r²SCAN predicts that a (110)-oriented surface of Be2SeTe (I-42d) (7.6 Å film) has a surface energy of 0.47 J/m².
MACE-MPA-0 (machine-learned potential) predicts that a (11-20)-oriented surface of In4PAsSb2 (P3m1) (4.4 Å film) has a surface energy of 0.33 J/m².
HSE06 gives the (001) surface of Ca4Sn2N (I41/amd) (7.2 Å film) (remark: doubtful: it includes the strain energy of another functional's geometry) a surface energy of 0.64 J/m².
HSE03 predicts that a (110)-oriented surface of Mo6WNb2 (C2/m) (8.4 Å film) (remark: doubtful: it includes the strain energy of another functional's geometry) has a surface energy of 3.41 J/m².
LDA predicts that a (100)-oriented surface of Zr2Te (C2/m) (22.8 Å film) (remark: doubtful: it includes the strain energy of another functional's geometry) has a surface energy of 0.92 J/m².
LDA gives the (001) surface of TaW2Mo8 (C2/m) (17.8 Å film) (remark: doubtful: it includes the strain energy of another functional's geometry) a surface energy of 3.82 J/m².
rSCAN gives the (100) surface of FrRb4H5 (Immm) (8.5 Å film) (remark: doubtful: it includes the strain energy of another functional's geometry) a surface energy of 0.25 J/m².
PBEsol predicts that a (100)-oriented surface of NbTa2TiC4 (I-4m2) (4.4 Å film) has a surface energy of 2.02 J/m².